SrCaPI [R3m] / r2SCAN+rVV10 shifted to the HSE06 gap / n⊥c (λ = 589 nm) 2.55 / real part of the refractive index for E ∥ c at 589 nm 2.51
AcZn3N3 [P63/m] / r2SCAN / n-type DOS effective mass 0.23 m0 / electron effective density of states (Nc) at 300 K 2.8e+18 cm^-3 / CB1–CB2 separation 0.97 eV / hole effective mass 0.37 m0 / hole DOS effective mass 0.58 m0 / NV (300 K) 1.1e+19 cm^-3